Formula & Space group & System & Functional & Perpendicular relaxation of the outermost manganese atoms away from the slab's central plane [Å] \\
\hline
Sr$_{2}$Mn$_{3}$As$_{2}$O$_{2}$(114) surface & I4/mmm, #139 & terminated by half a plane of Mn over SrAs & r2SCAN & -0.25 \\